Relaxed structures from a DFT study of a C vacancy near the interface of SiO2 on the polar faces of 4H-SiC (model 3)

They can include metastable forms and reference structures, such as a clean host or a free molecule. Learned potentials proposed many of the starting structures, and made any amorphous part.

A periodic cell (C181H16O124Si238), relaxed in HSE06:
559
Lattice="10.6704 11.089 0 -11.524 11.089 0 -0.2774 0.1456 26.3739" pbc="T T T"
O -2.458 20.07 0.105
C 4.152 4.544 0.639
C -7.766 7.475 0.572
C 3.284 7.52 0.602
C 3.68 15.596 0.617
C 0.068 0.101 0.667
C -0.965 3.022 0.722
C -5.575 9.66 0.678
C -0.421 11.176 0.75
C -3.498 11.903 0.694
C 7.553 11.925 0.71
C -6.482 12.653 0.713
C 4.561 12.656 0.739
C -4.376 14.914 0.698
C 6.687 14.903 0.683
C 0.034 19.223 0.716
C 1.994 2.234 0.785
C 1.164 5.236 0.756
C -1.793 5.98 0.78
C -4.771 6.729 0.769
C 0.329 8.186 0.799
C -2.576 8.985 0.805
C 5.393 9.742 0.762
C -8.664 10.439 0.793
C 2.342 10.439 0.836
C 1.508 13.294 0.774
C -1.417 14.166 0.76
C 0.723 16.32 0.758
C 6.361 6.837 0.875
C -2.272 17.217 0.946
Si -1.179 20.513 1.137
Si -2.251 4.256 1.313
Si 2.873 5.767 1.279
Si -6.058 7.955 1.307
Si 4.99 8.007 1.35
Si -8.99 8.663 1.342
Si -6.891 10.911 1.27
Si 4.071 10.943 1.312
Si -1.77 12.394 1.292
Si 9.323 12.358 1.25
Si -4.779 13.156 1.327
Si 6.268 13.202 1.327
Si -7.782 13.882 1.273
Si 3.256 13.872 1.272
Si -5.643 16.14 1.346
Si 5.405 16.106 1.315
Si 2.441 16.841 1.272
Si 0.727 3.515 1.353
Si -0.102 6.467 1.371
Si -3.058 7.213 1.351
Si 2.017 8.677 1.382
Si -0.872 9.463 1.41
Si -3.91 10.195 1.366
Si 0.286 14.608 1.363
Si -2.687 15.414 1.382
Si -0.51 17.567 1.397
Si -9.878 11.651 1.598
Si 1.15 11.659 1.637
Si 6.771 10.526 1.727
Si -3.531 18.459 1.694
C 7.728 9.324 2.617
C -1.225 20.403 3.101
C 0.726 3.477 3.235
C -2.243 4.226 3.204
C 2.877 5.725 3.188
C -3.07 7.211 3.232
C 4.997 7.939 3.235
C -6.067 7.954 3.199
C -8.992 8.65 3.229
C -3.924 10.159 3.239
C -6.923 10.894 3.187
C 4.038 10.92 3.209
C 9.258 12.283 3.153
C -1.802 12.352 3.212
C -4.799 13.113 3.214
C 6.25 13.239 3.199
C -7.804 13.85 3.184
C 3.269 13.872 3.188
C -5.668 16.054 3.232
C 5.417 16.11 3.198
C 2.469 16.822 3.181
C -0.098 6.451 3.252
C 2.032 8.664 3.266
C -0.921 9.42 3.287
C 0.315 14.582 3.25
C -2.657 15.268 3.261
C -0.481 17.514 3.271
C -9.91 11.615 3.383
C 1.144 11.641 3.425
C -3.477 18.078 3.468
Si 8.947 10.447 3.671
Si 5.757 11.504 3.689
Si 2.445 3.991 3.833
Si -3.524 5.472 3.831
Si 6.766 8.278 3.847
Si -4.361 8.429 3.848
Si -5.219 11.385 3.844
Si 7.992 13.579 3.809
Si -6.099 14.335 3.839
Si 4.973 14.407 3.832
Si 2.018 15.103 3.842
Si 4.157 17.329 3.834
Si 0.284 1.75 3.88
Si -0.54 4.727 3.856
Si 4.574 6.204 3.855
Si 1.606 6.941 3.874
Si -1.367 7.69 3.879
Si -7.324 9.174 3.854
Si 3.727 9.179 3.876
Si -2.214 10.643 3.877
Si -8.182 12.132 3.877
Si 2.855 12.164 3.907
Si -0.139 12.883 3.923
Si -3.082 13.563 3.857
Si -0.954 15.804 3.885
Si -3.946 16.421 3.946
Si 1.211 18.029 3.87
Si -1.757 18.717 3.89
Si 0.391 20.934 3.872
Si 0.76 9.886 3.95
C 8.859 10.583 5.626
C 5.883 11.363 5.633
C 2.454 3.989 5.731
C -0.529 4.73 5.745
C -3.52 5.466 5.726
C 4.584 6.2 5.745
C -4.372 8.421 5.74
C 6.718 8.415 5.725
C -7.353 9.171 5.748
C -5.223 11.374 5.738
C 8.009 13.584 5.7
C -6.09 14.328 5.734
C 5.003 14.35 5.72
C 2.028 15.093 5.742
C 4.16 17.308 5.729
C 0.311 1.765 5.755
C 1.609 6.943 5.764
C -1.376 7.687 5.768
C 3.731 9.167 5.758
C 0.759 9.896 5.822
C -2.227 10.637 5.768
C -8.201 12.122 5.76
C 2.889 12.14 5.781
C -0.113 12.873 5.8
C -3.088 13.579 5.754
C -0.956 15.818 5.775
C -3.959 16.503 5.814
C 1.195 18.036 5.76
C -1.783 18.765 5.772
C 0.33 20.968 5.762
Si -2.236 4.227 6.337
Si 7.157 10.133 6.297
Si 4.175 10.891 6.345
Si 9.273 12.328 6.308
Si 6.292 13.095 6.298
Si 5.437 16.072 6.346
Si 0.748 3.495 6.367
Si 2.881 5.709 6.378
Si -0.097 6.454 6.383
Si -3.087 7.191 6.362
Si -6.08 7.934 6.369
Si 5.009 7.927 6.363
Si 2.037 8.662 6.41
Si -0.954 9.405 6.414
Si -3.939 10.14 6.37
Si -6.926 10.887 6.377
Si -9.921 11.621 6.372
Si 1.178 11.638 6.412
Si -1.811 12.359 6.397
Si -4.803 13.098 6.359
Si -7.792 13.848 6.368
Si 3.307 13.865 6.373
Si 0.329 14.597 6.398
Si -2.656 15.301 6.395
Si -5.672 16.046 6.384
Si 2.464 16.809 6.378
Si -0.509 17.542 6.394
Si -3.511 18.263 6.353
Si 1.616 19.753 6.392
Si -1.381 20.483 6.369
C -2.228 4.233 8.216
C -3.083 7.194 8.243
C 5.011 7.923 8.249
C 7.158 10.133 8.202
C 4.17 10.887 8.234
C 9.283 12.34 8.2
C -4.804 13.097 8.239
C 6.29 13.091 8.189
C -7.795 13.849 8.247
C 3.304 13.858 8.248
C 5.434 16.07 8.227
C -3.509 18.279 8.239
C 0.757 3.497 8.255
C 2.878 5.712 8.265
C -0.091 6.464 8.271
C -6.087 7.929 8.255
C 2.035 8.665 8.295
C -0.952 9.409 8.302
C -3.939 10.132 8.257
C -6.934 10.885 8.258
C -9.922 11.628 8.271
C 1.177 11.636 8.301
C -1.806 12.357 8.269
C 0.336 14.594 8.284
C -2.645 15.318 8.265
C -5.672 16.058 8.258
C 2.457 16.809 8.265
C -0.512 17.555 8.28
C 1.608 19.76 8.283
C -1.381 20.502 8.267
Si -0.957 2.98 8.838
Si 7.579 11.856 8.82
Si 4.578 12.618 8.848
Si -4.368 14.83 8.845
Si 6.726 14.828 8.806
Si 2.035 2.267 8.902
Si 4.144 4.476 8.893
Si 1.176 5.225 8.902
Si -1.799 5.966 8.866
Si -4.788 6.706 8.859
Si 6.309 6.702 8.861
Si 3.307 7.428 8.915
Si 0.329 8.185 8.942
Si -2.653 8.906 8.917
Si -5.652 9.652 8.88
Si 5.45 9.651 8.854
Si -8.641 10.395 8.903
Si 2.463 10.395 8.902
Si -0.534 11.135 8.935
Si 10.558 11.134 8.899
Si -3.515 11.861 8.866
Si -6.523 12.617 8.87
Si 1.616 13.364 8.921
Si -1.372 14.078 8.89
Si 3.726 15.573 8.882
Si 0.756 16.321 8.915
Si -2.222 17.059 8.88
Si 2.879 18.524 8.914
Si -0.099 19.28 8.929
Si -3.082 19.997 8.888
C -0.952 2.978 10.72
C -3.937 3.745 10.67
C -1.78 5.975 10.749
C -4.78 6.71 10.733
C 5.444 9.644 10.742
C 7.575 11.849 10.696
C -3.521 11.851 10.736
C 4.567 12.618 10.731
C -4.362 14.836 10.704
C -5.206 17.798 10.736
C 4.139 4.481 10.781
C 1.173 5.233 10.801
C 3.298 7.426 10.823
C -2.643 8.897 10.829
C -5.654 9.645 10.764
C -8.642 10.402 10.799
C 2.457 10.401 10.796
C -0.541 11.146 10.842
C 10.554 11.148 10.813
C -6.532 12.618 10.751
C -9.482 13.369 10.81
C 1.619 13.373 10.826
C -1.373 14.072 10.763
C 3.716 15.574 10.771
C 0.75 16.327 10.811
C -2.205 17.067 10.762
C 2.87 18.519 10.823
C -3.069 19.989 10.807
C 0.335 8.203 10.859
C -0.092 19.297 10.851
Si 6.295 13.102 11.249
Si -2.218 4.236 11.281
Si -5.223 4.978 11.284
Si -4.804 13.103 11.28
Si -2.642 15.331 11.309
Si -5.653 16.069 11.298
Si 0.733 3.507 11.389
Si -3.074 7.15 11.423
Si -6.074 7.914 11.379
Si 5.023 7.915 11.374
Si -3.943 10.132 11.384
Si 7.155 10.134 11.359
Si -6.926 10.887 11.384
Si 4.173 10.887 11.367
Si -9.922 11.642 11.42
Si 1.18 11.644 11.431
Si -1.858 12.375 11.43
Si 9.236 12.373 11.396
Si 0.314 14.602 11.412
Si -3.502 18.245 11.422
Si 2.868 5.697 11.469
Si -0.089 6.471 11.452
Si -9.049 8.695 11.481
Si 2.049 8.693 11.48
Si -0.949 9.431 11.512
Si -7.768 13.861 11.46
Si 3.336 13.863 11.456
Si 2.445 16.789 11.468
Si -0.513 17.566 11.457
Si -1.378 20.525 11.494
C -2.188 4.252 13.103
C -5.24 4.986 13.097
C -4.81 13.086 13.087
C 6.29 13.085 13.057
C -2.614 15.347 13.13
C -5.671 16.079 13.111
C 5.027 7.884 13.248
C 7.14 10.112 13.235
C 4.19 10.886 13.249
C 0.705 3.52 13.27
C -3.069 7.102 13.347
C -6.067 7.88 13.252
C -3.956 10.109 13.258
C -6.905 10.884 13.269
C -9.921 11.68 13.303
C 1.179 11.682 13.313
C 9.181 12.392 13.321
C 0.283 14.614 13.29
C -3.498 18.199 13.348
C 2.863 5.68 13.43
C -0.063 6.488 13.371
C -9.014 8.726 13.417
C 2.081 8.727 13.414
C -1.915 12.393 13.354
C -7.732 13.872 13.436
C 3.372 13.871 13.435
C 2.439 16.768 13.425
C -0.487 17.584 13.376
C -0.944 9.461 13.473
C -1.372 20.556 13.459
Si 5.897 11.425 13.74
Si 0.234 1.798 13.816
Si -2.815 2.654 13.822
Si -4.354 8.349 13.828
Si 6.739 8.357 13.822
Si -5.198 11.424 13.772
Si -0.188 12.891 13.835
Si 4.209 17.226 13.845
Si -0.588 4.762 13.872
Si -3.56 5.26 13.851
Si 4.633 6.143 13.856
Si 3.856 9.167 13.939
Si -8.166 12.115 13.902
Si 2.935 12.114 13.902
Si -3.244 13.748 13.851
Si -5.878 14.393 13.874
Si 5.226 14.388 13.858
Si -1.009 15.859 13.889
Si -3.99 16.357 13.866
Si 2.384 3.915 14.021
Si 1.648 7.003 14.026
Si -1.384 7.682 14.001
Si -7.238 9.161 13.953
Si -2.321 10.664 13.997
Si 8.773 10.669 13.975
Si 1.966 15.006 14.028
Si 1.226 18.091 14.028
Si -1.812 18.78 13.998
Si -10.291 9.998 14.051
Si 0.806 9.998 14.057
C -3.931 3.724 15.068
C -4.367 14.825 15.09
O 0.077 1.875 15.426
O 6.705 8.268 15.447
O -5.066 11.655 15.387
O 6.015 11.657 15.354
O -0.337 12.974 15.446
O -0.9 4.837 15.505
O 4.868 5.945 15.468
H -1.406 7.648 15.483
O -4.378 8.248 15.451
O -8.108 11.939 15.525
O 2.997 11.929 15.524
O -1.31 15.944 15.522
O 4.432 17.016 15.454
H -1.832 18.757 15.48
O 2.038 3.637 15.649
O -6.856 9.137 15.582
O 4.229 9.158 15.568
O -2.639 10.689 15.632
O 8.448 10.708 15.609
O 1.763 7.218 15.662
O -10.082 10.251 15.697
O 1.01 10.254 15.701
O 1.631 14.732 15.66
O 1.35 18.298 15.665
H -3.928 3.714 16.152
H -4.366 14.821 16.175
Si 7.097 11.125 16.425
Si 1.001 2.653 16.491
Si -5.532 8.736 16.474
Si 5.548 8.764 16.464
Si -3.984 11.108 16.457
Si 0.591 13.753 16.506
Si -9.132 11.268 16.577
Si 1.968 11.265 16.58
Si 4.292 17.124 17.049
Si -0.584 4.89 17.09
Si 4.709 6.072 17.063
Si -0.998 15.998 17.108
Si 1.86 6.77 17.215
O 6.296 9.969 17.249
Si 1.448 17.87 17.223
O -4.792 9.943 17.264
O -9.837 12.543 17.309
O 1.281 12.55 17.316
O 7.436 12.313 17.447
O 0.002 3.436 17.49
O 0.588 5.881 17.479
O 3.173 5.885 17.459
O -5.86 7.515 17.48
O 5.197 7.563 17.483
O -3.612 12.279 17.49
O -0.408 14.542 17.503
O 0.175 16.987 17.502
O 2.759 16.982 17.477
O 2.707 10.54 17.806
O -8.379 10.568 17.809
O 5.077 15.921 17.765
O -6.017 16.01 17.839
O -1.752 5.48 18.048
O -2.175 16.605 18.049
O 1.836 7.845 18.423
O 1.419 18.967 18.412
Si 7.152 12.749 18.955
Si -3.929 12.789 18.97
O -4.513 14.292 18.985
O 6.626 14.277 19.035
Si -5.789 15.246 19.241
Si 5.304 15.2 19.192
Si 2.585 10.549 19.42
Si -8.521 10.591 19.421
O -0.989 18.773 19.423
Si -1.474 6.26 19.469
O -0.546 7.606 19.474
Si -1.882 17.404 19.459
O 4.045 14.286 19.641
Si 0.945 8.207 19.739
O -4.996 11.809 19.707
O 6.048 11.805 19.682
O -7.055 14.341 19.687
Si 0.508 19.343 19.713
O 1.179 9.82 19.846
O -9.934 9.867 19.827
O 8.548 12.585 19.761
O -2.549 12.787 19.816
O -7.27 9.69 19.934
O 3.857 9.668 19.922
O -2.928 6.738 19.958
O -8.476 12.094 20.046
O 2.618 12.054 20.038
O -3.324 17.833 20.022
O -5.116 5.27 20.285
O -0.779 5.154 20.442
O -5.22 7.935 20.445
O -5.473 16.344 20.386
O -1.114 16.328 20.407
O 5.907 7.917 20.51
Si -4.336 6.614 20.723
Si -7.699 13.32 20.781
Si 3.384 13.295 20.752
Si -4.713 17.704 20.823
Si -6.312 8.981 21.023
Si 4.814 8.99 21.035
O 1.416 7.632 21.191
O 0.964 18.757 21.165
Si -5.259 11.733 21.314
Si 5.821 11.752 21.298
Si 8.638 12.622 21.367
Si -2.509 12.886 21.422
O -6.532 12.65 21.683
O 4.544 12.651 21.682
O 2.436 14.16 21.727
O -1.332 2.899 21.797
O -5.507 10.195 21.754
O 5.618 10.212 21.752
O -8.638 14.177 21.778
Si -0.743 4.391 21.862
O -2.173 14.388 21.877
Si -1.203 15.679 21.88
O -7.25 8.132 22.018
O 3.862 8.188 22.048
O 9.461 11.381 21.995
O -1.424 11.867 22.036
O -3.952 12.399 22.001
O 7.127 12.452 21.954
O 2.887 5.743 22.123
O 2.359 16.795 22.076
O -4.017 6.456 22.301
Si 2.539 7.316 22.317
Si 2.073 18.377 22.282
O -4.374 17.6 22.411
O 0.721 4.322 22.511
O 0.231 15.282 22.479
Si 1.837 15.363 22.619
Si 2.326 4.323 22.657
O -1.87 16.789 22.837
O -1.696 5.199 22.859
O -2.326 9.71 23.264
Si -2.944 6.01 23.406
Si -1.595 11.14 23.458
Si -3.277 17.162 23.509
Si 9.562 11.004 23.55
O -2.208 20.529 23.819
O 2.12 7.651 23.883
O 1.66 18.672 23.859
O -11.163 11.457 24.037
O -2.32 7.307 24.125
O -0.122 11.107 24.111
O 2.734 4.247 24.236
O 2.25 15.284 24.198
Si -2.958 8.745 24.397
O -3.742 15.951 24.441
O 8.465 11.689 24.506
O -2.491 11.964 24.509
O -3.64 5.178 24.574
O -4.56 8.606 24.552
O -6.236 15.228 24.638
O -2.98 18.314 24.583
O -7.054 9.056 24.678
O 4.169 9.069 24.702
O -5.095 11.081 24.677
O -4.428 13.515 24.714
O 6.972 13.659 24.692
O 4.774 15.008 24.666
O 3.709 17.424 24.749
O 4.159 6.426 24.808
O 5.756 11.339 24.758
O 6.788 9.049 24.878
Si -3.16 19.854 24.941
Si -7.847 7.68 25.04
Si 3.948 4.852 25.145
Si 3.269 7.762 25.076
Si 3.475 15.851 25.116
Si -5.651 9.65 25.203
Si -3.933 12.094 25.222
Si 7.099 12.149 25.229
Si -4.755 14.984 25.215
Si 6.291 15.006 25.222
Si 5.438 9.842 25.328
Si -10.621 11.649 25.529
Si 0.379 11.518 25.578
O 1.449 2.101 25.743
O 0.939 13.078 25.747
O -2.474 9.371 25.799
O -9.324 10.647 25.752
O 1.706 10.558 25.799
H -1.201 3.204 25.999
H 0.834 5.366 26.032
H -5.025 6.863 26.05
H -6.755 12.798 25.989
H 4.28 12.773 26.017
H -1.66 14.334 26.036
H 0.39 16.447 26.035
H -0.165 19.259 26.001
H -2.039 6.149 26.064
H 0.058 8.341 26.077
H 6.225 6.998 26.165
H -2.61 17.413 26.236
